First-principles data

α-quartz silica (space group P3₂21), P–H defect pair (P(Si)–Hᵢ), charge state +1, total spin 1/2, approximate point group C1 / DD-PBE0 on HSE06 geometries (remark: this charge is never the stable one) / total hydrogen spin population: 0.00 electrons / total oxygen spin population: 0.38 electrons / total phosphorus spin population: 0.61 electrons / total silicon spin population: 0.01 electrons